First-principles data

When a polar o-phase (Pca21) ZrO$_2$ (011) film with 7 layers of metal ions and vacuum on both sides (polar axis c, bare) is calculated with r2SCAN+rVV10 (remark: not checked against measurements; includes the effect of the field from its faces' net charge; it may have no barrier to the lower form; only metastable), the half the slab's total excess 2D stress along the 5.27 Å lattice vector (tensile positive) is -1.03 N/m, the excess in-plane normal force per unit width per face perpendicular to the 5.27 Å cell edge (positive in tension) is 2.67 N/m and the absolute off-diagonal in-plane component of the excess stress tensor per face, with one axis along the 5.27 Å cell edge is 1.47 N/m. When H$_2$ adsorbed on Mo(110) already carrying 6.2 Br adatoms per square nanometre (1.12 nm² cell) is calculated with r2SCAN+rVV10//rev-vdW-DF2 (remark: the same calculation in rev-vdW-DF2 missed its lab check on clean surfaces), the adsorption energy, with more negative values meaning stronger binding is -0.41 eV. When the gas-phase dissociative ionization e⁻ + AlCl(NH2) → Al(NH2) + Cl⁺ + 2 e⁻ is calculated with r2SCAN-D4//ωB97X-D3(BJ) (remark: not checked against measurements), the thermochemical threshold E$_{th}$(0 K) is 16.65 eV. When formation of the NH$_2$⁻ fragment ion from gas-phase SbBr$_2$(NH$_2$)⁻ by neutral loss of SbBr$_2$ is calculated with ωB97M-V//ωB97X-D3(BJ) (remark: not checked against measurements), the 0 K dissociation energy is 3.93 eV.